First-principles data

[LDA] monoclinic zirconium(IV) oxide: E − E_fluorite = -29.98 meV atom⁻¹